Computed values

Cu3Au3Ta2Se8 (space group R3m) (temperature: 600, bands: hse06, carriers: holes, doping: 19) was studied in phonons at Γ and the response to a field (r2SCAN), where its static dielectric constant used in AMSET equals 7.5 and its effective polar-optical-phonon (POP) energy equals 12 meV. Within phonons at Γ and the response to a field (r2SCAN+rVV10), the sodium aluminum bismuth antimonide NaAlBiSb3 (space group Pnma) (temperature: 600, bands: hse06, carriers: electrons, doping: 19) is found to have a static dielectric constant used in AMSET of 19.2 and an effective polar-optical-phonon (POP) energy of 14 meV. sulvanite-type Cu3VTe4 (temperature: 600, bands: hse06, carriers: electrons, doping: 19) was studied in phonons at Γ and the response to a field (r2SCAN+rVV10), where its static dielectric constant used in AMSET equals 11.4 and its effective polar-optical-phonon (POP) energy equals 13 meV. Within phonons at Γ and the response to a field (r2SCAN), LiTiPtIn (space group F-43m) (temperature: 600, bands: hse06, carriers: holes, doping: 19) is found to have a static dielectric constant used in AMSET of 29.5 and an effective polar-optical-phonon (POP) energy of 26 meV. the mercury nickel oxide Hg2Ni3O8 (space group C2/m) (temperature: 900, bands: hse06, carriers: electrons, doping: 19) was studied in phonons at Γ and the response to a field (r2SCAN+U), where its static dielectric constant used in AMSET equals 15.8 and its effective polar-optical-phonon (POP) energy equals 33 meV. Within phonons at Γ and the response to a field (r2SCAN), In3S2 (space group C2/m) (temperature: 900, bands: hse06, carriers: holes, doping: 19) is found to have a static dielectric constant used in AMSET of 21.5 and an effective polar-optical-phonon (POP) energy of 18 meV. alpha-ZrNI (space group Pmmn) (temperature: 300, bands: hse06, carriers: electrons, doping: 18) was studied in phonons at Γ and the response to a field (r2SCAN+rVV10), where its static dielectric constant used in AMSET equals 15.6 and its effective polar-optical-phonon (POP) energy equals 56 meV. Within phonons at Γ and the response to a field (r2SCAN), Ag2PdO3 (space group P63cm) is found to have a static dielectric constant used in AMSET of 14.9 and an effective polar-optical-phonon (POP) energy of 37 meV. the magnesium mercury sulfide Mg2HgS3 (space group Fdd2) was studied in phonons at Γ and the response to a field (r2SCAN), where its static dielectric constant used in AMSET equals 9.4 and its effective polar-optical-phonon (POP) energy equals 29 meV. the thallium indium selenide TlInSe2 (space group I4/mcm) was studied in phonons at Γ and the response to a field (r2SCAN+rVV10), where its static dielectric constant used in AMSET equals 29.1 and its effective polar-optical-phonon (POP) energy equals 12 meV. Within phonons at Γ and the response to a field (r2SCAN+rVV10), CaSb2Te4 (space group R-3m) (temperature: 600, bands: hse06, carriers: holes, doping: 19) is found to have a static dielectric constant used in AMSET of 52.3 and an effective polar-optical-phonon (POP) energy of 18 meV. Within phonons at Γ and the response to a field (r2SCAN), Bi6TeO12 (space group P-1) is found to have a static dielectric constant used in AMSET of 25.3 and an effective polar-optical-phonon (POP) energy of 43 meV. Within phonons at Γ and the response to a field (r2SCAN), Cd2Te3O8 (space group C2/c) (temperature: 900, bands: hse06, carriers: holes, doping: 19) is found to have a static dielectric constant used in AMSET of 15.0 and an effective polar-optical-phonon (POP) energy of 43 meV. Within phonons at Γ and the response to a field (r2SCAN), KInSb4 (space group Fdd2) (temperature: 300, bands: hse06, carriers: electrons, doping: 19) is found to have a static dielectric constant used in AMSET of 22.0 and an effective polar-optical-phonon (POP) energy of 7 meV. Within phonons at Γ and the response to a field (r2SCAN), Mg3ZnO4 (space group Pm-3m) is found to have a static dielectric constant used in AMSET of 12.3 and an effective polar-optical-phonon (POP) energy of 80 meV. AgScTe2 (space group P63mc) (temperature: 900, bands: hse06, carriers: electrons, doping: 19) was studied in phonons at Γ and the response to a field (r2SCAN), where its static dielectric constant used in AMSET equals 17.9 and its effective polar-optical-phonon (POP) energy equals 26 meV. CdZnGe2As4 (space group I-4) was studied in phonons at Γ and the response to a field (r2SCAN), where its static dielectric constant used in AMSET equals 16.6 and its effective polar-optical-phonon (POP) energy equals 29 meV. Within phonons at Γ and the response to a field (r2SCAN), Sn3Te2Se (space group Pnma) (temperature: 900, bands: hse06, carriers: electrons, doping: 19) is found to have a static dielectric constant used in AMSET of 28.0 and an effective polar-optical-phonon (POP) energy of 16 meV. LiGa6Si (space group Imma) was studied in phonons at Γ and the response to a field (r2SCAN+rVV10), where its static dielectric constant used in AMSET equals 21.1 and its effective polar-optical-phonon (POP) energy equals 11 meV. BaMg4SnBi2 (space group R-3m) (temperature: 900, bands: hse06, carriers: electrons, doping: 19) was studied in phonons at Γ and the response to a field (r2SCAN), where its static dielectric constant used in AMSET equals 18.4 and its effective polar-optical-phonon (POP) energy equals 21 meV. Within phonons at Γ and the response to a field (r2SCAN+rVV10), As2Te2Se (space group P21/c) (temperature: 600, bands: hse06, carriers: electrons, doping: 19) is found to have a static dielectric constant used in AMSET of 16.1 and an effective polar-optical-phonon (POP) energy of 14 meV. Within phonons at Γ and the response to a field (r2SCAN+rVV10), the mercury zinc tin phosphide HgZnSn2P4 (space group I-42m) (temperature: 600, bands: hse06, carriers: holes, doping: 19) is found to have a static dielectric constant used in AMSET of 15.8 and an effective polar-optical-phonon (POP) energy of 30 meV. the sodium lanthanum tin telluride NaLaSn3Te5 (space group R3m) (temperature: 600, bands: hse06, carriers: electrons, doping: 19) was studied in phonons at Γ and the response to a field (r2SCAN+rVV10), where its static dielectric constant used in AMSET equals 46.4 and its effective polar-optical-phonon (POP) energy equals 16 meV. Within phonons at Γ and the response to a field (r2SCAN), the silver cadmium tin telluride Ag2CdSnTe4 (space group I-4) (temperature: 600, bands: hse06, carriers: electrons, doping: 19) is found to have a static dielectric constant used in AMSET of 13.7 and an effective polar-optical-phonon (POP) energy of 17 meV.